{"compound": "cubic ordered Zr₀.₅Ti₀.₅Co", "space_group": "Fm3̄m, No. 225", "method": "PBE", "atomic volume [Å^3/atom]": 14.8}